DFT results

crystal	symmetry	case	theory	remark	result
*MoCl$_{4}$ → *MoCl$_{3}$ + *Cl on Mo(321) predosed with aluminum to 5.4 atoms nm⁻²	-	supercell area of 1.11 nm²	harmonic transition-state theory on r²SCAN+rVV10//rev-vdW-DF2	the same calculation in rev-vdW-DF2 missed its lab check on clean surfaces' barriers; may be too fast, as any rise to the separated fragments isn't counted	base-10 logarithm of the reactive sticking coefficient at 300 °C 0.0
β-Ga$_{2}$O$_{3}$	C2/m	substitutional C impurity at the O site ($\mathrm{C_{O}}$), 3-coordinated O site (two tetrahedral Ga neighbors), q = -1, 1 unpaired electron(s), free-carrier scattering excluded, 1e20 cm^-3, isotropic average	HSE06 (partly with r²SCAN force constants) + T-matrix and Boltzmann transport	the same calculation in r2SCAN missed its lab check on dopants that give free carriers; the defect's scattering is probably a little low; leaves out scattering by the defect's spin or reorientation	k$_{L}$ (T = 300 K, boundary scattering length 20 nm) 5.34 W m-1 K-1; k$_{L}$ (T = 300 K, boundary scattering length 100 nm) 8.49 W m-1 K-1; k$_{L}$ (T = 300 K, boundary scattering length 1000 nm) 12.7 W m-1 K-1
wurtzite GaN	-	substitutional Au impurity at the Ga site ($\mathrm{Au_{Ga}}$), charge 0, spin 1, about Cs symmetry, nucleus: N with 3 Ga at 1.88 to 1.93 Å and 1 Au at 2.12 Å, 2.12 Å from the atom with the most spin, mean of 2 alike	HSE06	the ground state is unsure	¹⁴N isotropic hyperfine coupling constant 3.94 MHz; axial part b of the ¹⁴N hyperfine interaction (A∥ = a$_{iso}$ + 2b) 3.26 MHz; ¹⁴N nuclear quadrupole coupling constant 0.91 MHz; η$_{Q}$ 0.56; net spin within the atom's Voronoi cell 0.163 electrons; s contribution to the site's PAW-sphere spin magnetisation 0.005 electrons
gas-phase dissociative ionization e⁻ + ZrH(vinyl)3 → Zr(vinyl)3 + H⁺ + 2 e⁻	-	-	PBE0-D3(BJ)//ωB97X-D3(BJ)	not checked against measurements	thermochemical threshold at 0 K 16.52 eV
the gas-phase ligand exchange Sn(CH3)4 + BH3 → SnH(CH3)3 + BH2CH3	-	-	ωB97M-V//ωB97X-D3(BJ)	not checked against measurements	reaction enthalpy ΔH$_{r}$ (298 K) -31.7 kJ mol⁻¹; Gibbs free energy of the products relative to the reactants at 100 °C and 1 bar -42.4 kJ mol⁻¹; Gibbs free energy of the products relative to the reactants at 200 °C and 1 bar -45.5 kJ mol⁻¹; Gibbs free energy of the products relative to the reactants at 300 °C and 1 bar -48.6 kJ mol⁻¹; Gibbs free energy of the products relative to the reactants at 400 °C and 1 bar -51.7 kJ mol⁻¹
single oxygen vacancy near the interface between (100)-oriented orthorhombic HfO$_{2}$ and the amorphous SiO$_{2}$ beneath it	-	0.3 Å into orthorhombic HfO$_{2}$ from interface 2, site bonded to 2 Hf + 1 Si	HSE06	one site in one model	total spin magnetisation in charge state -2 0.00 μB; shortest distance between neighbouring atoms across the vacancy, Si-Hf, charge state -2 2.67 Å
In-Ga-O in the amorphous phase (In:Ga at. ratio 1:2)	-	15 O atoms (those within 4 Å of the defect) at an O vacancy holding one H (charge -1; as H on metal; the missing O was bonded to 1 In and 2 Ga; nearest metals Ga at 1.5 Å, In at 1.6 Å, Ga at 2.3 Å, Ga at 3.3 Å and In at 3.4 Å)	r²SCAN	not checked against measurements; a learned potential made the glass; metals trap two of the electrons, and in HSE06 such forms are almost never as stable as charge +1; without the cell's charged background, about 0.2 eV higher per unit of positive charge	mean initial-state ΔE$_{B}$(O 1s) relative to the same atoms with no defect -0.04 eV
ordered Mg$_{0.75}$Cd$_{0.25}$Te	P-43m	substitutional Sb impurity at the Te site ($\mathrm{Sb_{Te}}$), atomically ordered alloy	r²SCAN+rVV10 with HSE06 band edges	this method missed its lab check on levels	ZPL of the conduction-band-to-defect transition (initial charge state 0) 1.76 eV; relaxation energy for electron capture in charge state 0 0.37 eV; avg. phonon energy (e⁻ capture at q = 0) 24 meV; lower bound on the electron–phonon coupling strength (Huang–Rhys S) for electron capture at defect charge 0 15.8; classical CC-diagram barrier to nonradiative electron trapping by a defect of charge 0 1.29 eV; FWHM at room temperature of the luminescence from electron capture by a centre of charge 0 0.34 eV